DFT results

Crystal  Space group  System  Method  Remark  Result  measured
SnAsBr  I4_1/a  -  r²SCAN+rVV10  -  theoretical density 4.83 g/cc; decomposition energy (negative if stable) 97 meV per atom; cohesive energy (E_coh) 3.02 eV atom⁻¹  -
ScGdO3  Pnma  -  HSE06  -  computed smallest valence-to-conduction band separation at the same k-point 6.19 eV; computed fundamental gap including spin–orbit effects 6.16 eV  -
ZrPt5Al  P4/mmm  -  PBEsol  -  bulk modulus B 217 GPa  -
Ca2TaO4  Pbca  -  r²SCAN  -  mean atomic volume 13.3 Å3/atom  -
NiTaB2(101) slab  Pnma  spin-restricted  r²SCAN  -  surface energy per unit area 3.09 J m-2  -
TiFeN2  P4/mmm  -  r²SCAN  -  maximum on-site magnetic moment 3.39 Bohr magnetons; magnetization 0.00 T; absolute spin polarisation at the Fermi level 0.00 %; E(lowest non-FM order) − E(FM) -80 meV per magnetic atom  -
Zr11N12  P-31m  -  r²SCAN  -  enthalpy of formation -1.62 eV atom⁻¹  -
V6Sc4C9  Cm  He interstitial (He_i)  r²SCAN  -  interstitial helium binding energy -1.96 eV; excess volume of the cell with one added He atom over the pristine cell 4.2 Å^3; change in total magnetization of the cell upon insertion of one He atom 0.00 Bohr magnetons  -
ZnErTlS3  R3m  -  r²SCAN+rVV10  -  mean atomic volume 23.3 Å3/atom  -
Ac3Sb2N  Pnma  start: r²SCAN  G0W0 from r²SCAN  -  lowest direct QP gap from one-shot GW starting from r2SCAN 0.67 eV; lowest direct bandgap relative to the fundamental bandgap (one-shot GW from r2SCAN) 0.00 eV  -
Al2IrFe  I4/mmm  neutral vacant Fe site (VFe)  r²SCAN  -  net moment change per monovacancy (ΔM_vac) 1.86 Bohr magnetons  -
V2Tl2Na2O7  P-3  -  r²SCAN  -  magnetic moment per atom 0.00 μB per atom  -
TaGe2  Pnma  -  r²SCAN  -  enthalpy of formation -0.15 eV atom⁻¹  -
Pb4TiO6  Cc  -  r²SCAN  -  theoretical density 7.72 g/cc; decomposition energy (negative if stable) 101 meV per atom; cohesive energy (E_coh) 4.74 eV atom⁻¹  -
Ba5Ge2N6(110) slab  C2/m  -  r²SCAN+rVV10  perhaps lowered by a distortion  surface energy per unit area 0.67 J m-2  -
Ti2Ag3LiO6  C2/m  -  HSE06  -  computed band gap Eg 2.74 eV  -
Ni20Mo3B6(001) slab  Imm2  spin-restricted  r²SCAN  -  surface energy per unit area 2.61 J m-2  -
V3CrZn4Mg24O32  I4/mmm  -  r²SCAN+U  -  rigidity modulus 114 GPa; Young's modulus of elasticity 279 GPa  -
Al4CuLi2Si2  I4/mmm  -  r²SCAN  -  theoretical density 2.63 g/cc; cohesive energy (E_coh) 3.61 eV atom⁻¹; total density of states (TDOS) at EF 0.151 per eV per atom  -
Sc2Ba3Te2O12(100) slab  Pn-3m  -  r²SCAN  -  ionization potential (IP) 5.66 eV  -
SrSc2O4  Cmcm  -  HSE06  -  computed band gap Eg 4.47 eV  -
Lu8Ca3SrO16  P-4m2  -  r²SCAN  -  magnetic moment per atom 0.00 μB per atom  -
Ca2GeO4  Pnma  N on O's site  r²SCAN, against HSE06's band edges  -  depth of the donor charge transition level from the CBM 4.15 eV; acceptor ionization energy 2.81 eV; deepest-level depth for N 2.65 eV  -
Al7Sb5Te3  R3m  -  r²SCAN+rVV10  -  theoretical density 4.36 g/cc; decomposition energy (negative if stable) 17 meV per atom; cohesive energy (E_coh) 3.50 eV atom⁻¹  -
NbLi3S4  I4_1/amd  -  r²SCAN+rVV10  -  theoretical density 2.98 g/cc; decomposition energy (negative if stable) -21 meV per atom; cohesive energy (E_coh) 4.35 eV atom⁻¹  NbLi3S4 (rock salt): density = 2.92 g/cm³ (powder, mechanochemically prepared, may contain amorphous phase, gas pycnometry)
Zn2Bi6Te4Se2S5  P-3m1  -  r²SCAN+rVV10  -  bulk modulus B 34 GPa  -
Zn2BiLi3O6(10-1) slab  C2/m  -  r²SCAN+rVV10  -  surface energy per unit area 1.00 J m-2  -
β-SiB3  -  -  SCAN  -  theoretical density 2.49 g/cc  density = 2.52 g/cm³ (orthorhombic)
AgBa4LiNa2Te4F4(100) slab  P222  -  r²SCAN  -  surface energy per unit area 0.58 J m-2  -
ScAgBaTe3  Cmcm  neutral vacant Ag site (VAg)  r²SCAN  -  net moment change per monovacancy (ΔM_vac) 0.00 Bohr magnetons  -
Tl3Ga3TeO14As2  P321  -  HSE06  -  magnetic moment per atom 0.00 μB per atom  -
CoMnP(101) slab  Pnma  -  r²SCAN  -  surface energy per unit area 1.75 J m-2  -